Computed values

bare (1̄11) surface of monoclinic HfO₂, surface Hf atom (bonded to 5 O, and to I of the adsorbate; 0.8 Å below the adsorbate-free surface's top heavy atom) beside reacted TiI4 (split into I3Ti (on Hf and O) and I (on Hf)), surface coverage 0.76 nm⁻² by r2SCAN+rVV10 (remark: other products may be lower) -> minimum Hf–O bond length 1.92 angstrom, longest Hf–O bond length 2.29 angstrom, bond length between surface Hf and adsorbate I 3.27 angstrom